Computed values

## Zn₄NbZr₅ (P4/mmm, #123)
r2SCAN results
permittivity at 633 nm (ε1): 4.3
permittivity at 633 nm (ε2): 22

## V12IrSn3 (Pmmm), 193Ir Mössbauer spectrum
r2SCAN results
isomer shift against Ir metal (Ir): 2.18 mm/s

## Sn₂RuSr (P2₁/m, #11)
r2SCAN results
elastic constant (C44): 29.5 GPa
elastic constant (C55): 24.9 GPa
elastic constant (C66): 23.9 GPa
elastic constant (C15): 0.0 GPa
elastic constant (C25): -1.5 GPa
elastic constant (C35): 13.9 GPa

## K2Y2US6 (C2/m)
r2SCAN+rVV10 results
electron mass (at 3° from a): 15 m_e
electron mass (along b): 27 m_e

## NbNiP2 (P63/mmc)
r2SCAN results
resistivity times mean free path along worst axis: 20.7 ×10⁻¹⁶ Ω m²

## Al₇FeBi₄O₁₈ (P2, #3)
r2SCAN+U results
bulk modulus: 116 GPa

## Sc₇CoI₁₂ (R-3, #148)
r2SCAN+rVV10 results
bulk modulus: 23 GPa

## RhBaAs₂ (Fmm2, #42)
r2SCAN results
reflectance (450 nm): 38 %
reflectance (550 nm): 41 %
reflectance (633 nm): 40 %
reflectance (650 nm): 40 %

## Ta₂Li₈O₉ (P-1, #2)
r2SCAN results
electron mass (along a): 0.57 m_e
electron mass (at 7° from the normal to the ab plane): 2.5 m_e
electron mass (at 8° from the normal to the ac plane): 33 m_e

## TaLuO₄ (I4₁/a, #88)
r2SCAN results
mean Bader charge (Lu): 2.28 e
mean Bader charge (Ta): 2.94 e
mean Bader charge (O): -1.31 e

## TaGaAl (Cmcm)
r2SCAN results
permittivity at 633 nm (ε1): 6.2
permittivity at 633 nm (ε2): 16

## Pt₃Ni₁₃ (Amm2, #38)
r2SCAN results
nearest neighbours (Ni–Ni): 2.45 Å
nearest neighbours (Ni–Pt): 2.49 Å